Calculated properties

Q: What does r2SCAN give for an In atom (neighbours O at 2.01, 2.16, 2.17, 2.22 and 2.29 Å; nearest metal In at 3.25 Å; 4.72 Å from the defect) at an O vacancy holding one H (charge 0; as H on metal; the missing O was bonded to 2 In and 1 Ga; nearest metals Ga at 1.7 Å, In at 2.6 Å, Ga at 2.9 Å, Zn at 3.2 Å and Ga at 3.5 Å) in InGaZnO$_4$ in a low-density amorphous state at 5.53 g/cm³ (remark: a learned potential made the glass; it may ionize in a larger cell; this form is never the stable one in HSE06)?
A: The net s spin on the atom (in its PAW sphere) is 0.005 electrons, the net p spin on the atom (in its PAW sphere) is 0.002 electrons and the net d spin on the atom (in its PAW sphere) is 0.000 electrons.